When the reaction TaCl5 → TaCl4* + Cl* at a full inhibitor layer of butanethiol (bound by BuSH → C4H9S* + ½ H2; 5.7 per nm²) on bare Ru(0001) slab (simulation cell cross-section 1.57 nm²) is calculated with r2SCAN+rVV10 (remark: not checked against measurements; an unconfirmed saddle; the inhibitors move aside, over an unknown barrier), the E_TS − E(separated reactants) is 0.90 eV, the E_a from the adsorbed state is 1.56 eV and the ΔE_TS, inhibited minus uninhibited surface, each at its best site is 4.84 eV.
When the reaction HfCl4 → HfCl3* + Cl* at a full inhibitor layer of butanoic acid (bound by nPrCOOH + OH* → C4H7O2* + H2O; 5.0 per nm²) on amorphous HfO2 surface bearing 6.7 OH groups per nm² (simulation cell cross-section 1.19 nm²) is calculated with ωB97M-V//r2SCAN+rVV10 (remark: not checked against measurements; one patch of a glass that a learned potential made; the inhibitors move aside, over an unknown barrier; the top may be a constrained point on the way into the layer; the top of the way in, as none of the reaction's own was located), the E_TS − E(separated reactants) is 0.18 eV and the ΔE_TS, inhibited minus uninhibited surface, each at its best site is 2.73 eV.
We ran r2SCAN+rVV10 on the reaction [C4H9S]* + HfCp(NMe2)3 → NMe2* + [C4H9S]Hf(C5H5)(NMe2)2 (HfCp(NMe2)3 = (cyclopentadienyl)tris(dimethylamido)hafnium) at a full inhibitor layer of butanethiol (bound by BuSH → C4H9S* + ½ H2; 6.1 per nm²) on bare W(110) slab (simulation cell cross-section 1.48 nm²) (remark: not checked against measurements; an inhibitor lifts off the surface, over an unknown barrier; from a constrained structure, not a true saddle) and found that its E_TS − E(separated reactants) is 8.26 eV and its E_a from the adsorbed state is 8.79 eV.
We ran r2SCAN+rVV10 on the reaction Mo(cht)(CO)3 → Mo(cht)(CO)2* + CO* (Mo(cht)(CO)3 = tricarbonyl(cycloheptatriene)molybdenum) at a full inhibitor layer of acetylacetone (enol) (bound by Hacac → C5H7O2* + ½ H2; 3.4 per nm²) on clean TiN(100) (simulation cell cross-section 1.78 nm²) (remark: not checked against measurements; from a constrained structure, not a true saddle) and found that its E_TS − E(separated reactants) is 3.61 eV and its ΔE_TS, inhibited minus uninhibited surface, each at its best site is 4.66 eV.
We ran rev-vdW-DF2//r2SCAN+rVV10 on the reaction [C6H5O]* + HfCl4 → Cl* + [C6H5O]HfCl3 at a full inhibitor layer of phenol (bound by phenol + OH* → C6H5O* + H2O; 4.1 per nm²) on amorphous SiO2 surface bearing 4.1 OH groups per nm² (simulation cell cross-section 1.45 nm²) (remark: not checked against measurements; one patch of a glass that a learned potential made; the slab has a lower form) and found that its E_TS − E(separated reactants) is 2.02 eV, its E_a from the adsorbed state is 2.48 eV, its ΔE_rxn (separated reactants → adsorbed products) is 0.15 eV and its energy of the separated products relative to the separated reactants is 0.65 eV.
We ran rev-vdW-DF2//r2SCAN+rVV10 on the reaction [C4H9S]* + Ru(chd)(CO)3 → [C4H9S]Ru(chd)(CO)2* + CO (Ru(chd)(CO)3 = tricarbonyl(1,3-cyclohexadiene)ruthenium) at a full inhibitor layer of butanethiol (bound by BuSH → C4H9S* + ½ H2; 6.1 per nm²), less one molecule per cell, on bare Cu(111) slab (simulation cell cross-section 1.48 nm²) (remark: not checked against measurements; from a constrained structure, not a true saddle) and found that its E_TS − E(separated reactants) is 2.92 eV and its E_a from the adsorbed state is 3.41 eV.